- a-Si3N4 with an areal density of 4.3 per nm² for NH2 and 4.3 per nm² for NH, RuO4 adsorbed on a full inhibitor layer of benzenethiol (bound by PhSH + NH2* → C6H5S* + NH3; 3.4 per nm²), 1.16 nm² supercell: HSE06-D3(BJ)//r2SCAN+rVV10 (remark: not checked against measurements; one patch of a glass that a learned potential made; the slab has a lower form) molecular adsorption energy (negative if bound) -0.36 eV
- OH-terminated amorphous Al2O3 (7.2 OH nm⁻²), butyl(dimethylamino)dimethylsilane adsorbed, 2.22 nm² supercell: rev-vdW-DF2//r2SCAN+rVV10 (remark: not checked against measurements; one patch of a glass that a learned potential made; the slab has a lower form) molecular adsorption energy (negative if bound) -1.25 eV
- bare Ru(0001), bis(diethylamino)silane adsorbed on a full inhibitor layer of (dimethylamino)trimethylsilane (bound by SiMe3(NMe2) → SiC5H14N* + ½ H2; 1.9 per nm²), less one molecule per cell,, 1.57 nm² cell: r2SCAN+rVV10 (remark: not checked against measurements; the inhibitors move aside, over an unknown barrier) molecular adsorption energy (negative if bound) -3.85 eV
- OH-terminated amorphous SiO2 (4.1 OH nm⁻²), (2,4-dimethylpentadienyl)(ethylcyclopentadienyl)ruthenium adsorbed, 1.45 nm² supercell: optB88-vdW//r2SCAN+rVV10 (remark: not checked against measurements; one patch of a glass that a learned potential made; the slab has a lower form) molecular adsorption energy (negative if bound) -1.44 eV
- clean copper (111) surface, HfCl4 adsorbed on a full inhibitor layer of 1-octanethiol (bound by OctSH → C8H17S* + ½ H2; 6.1 per nm²), 1.48 nm² supercell: optB88-vdW//r2SCAN+rVV10 (remark: not checked against measurements) molecular adsorption energy (negative if bound) -0.45 eV
- bare TiN(100), tricarbonyl(trimethylenemethane)ruthenium adsorbed on a full inhibitor layer of pyrrole (bound by pyrrole → C4H4N* + ½ H2; 3.9 per nm²), less one molecule per cell,, 1.78 nm² cell: r2SCAN+rVV10 (remark: not checked against measurements; the inhibitors move aside, over an unknown barrier) molecular adsorption energy (negative if bound) -1.18 eV
- clean molybdenum (110) surface, WF6 adsorbed, 1.12 nm² supercell: r2SCAN+rVV10 (remark: the adsorbed molecule has a nearly broken bond) molecular adsorption energy (negative if bound) -2.85 eV
- clean cobalt (0001) surface, HfCl4 adsorbed on a full inhibitor layer of acetic acid (bound by AcOH → C2H3O2* + ½ H2; 6.8 per nm²), 1.47 nm² supercell: rev-vdW-DF2//r2SCAN+rVV10 (remark: not checked against measurements) molecular adsorption energy (negative if bound) -0.29 eV
- OH-terminated amorphous HfO2 (6.7 OH nm⁻²), HfCl4 adsorbed on a full inhibitor layer of iodoethane (bound by EtI → C2H5* + I*; 1.7 per nm²), 1.19 nm² supercell: HSE06-D3(BJ)//r2SCAN+rVV10 (remark: not checked against measurements; includes a rearrangement of the surface; one patch of a glass that a learned potential made) molecular adsorption energy (negative if bound) -1.91 eV
- OH-terminated amorphous TiO2 (4.1 OH nm⁻²), (cyclopentadienyl)tris(dimethylamido)hafnium adsorbed, 1.46 nm² supercell: HSE06-D3(BJ)//r2SCAN+rVV10 (remark: not checked against measurements; one patch of a glass that a learned potential made; the adsorbed molecule has a nearly broken bond) molecular adsorption energy (negative if bound) -1.97 eV
- clean tungsten (110) surface, bis(2,4-dimethylpentadienyl)ruthenium adsorbed, 1.13 nm² supercell: optB88-vdW//r2SCAN+rVV10 (remark: not checked against measurements; crowded by its periodic images; the adsorbed molecule has a nearly broken bond) molecular adsorption energy (negative if bound) -4.15 eV
- hydroxylated m-ZrO2(-111) with 4.5 bridging OH/nm², HfCl4 adsorbed on a full inhibitor layer of trimethoxy(propyl)silane (bound by Si(nPr)(OMe)3 + H* → SiC5H13O2* + CH4O; 2.3 per nm²), less one molecule per cell,, 1.33 nm² supercell: rev-vdW-DF2//r2SCAN+rVV10 (remark: not checked against measurements) molecular adsorption energy (negative if bound) -2.72 eV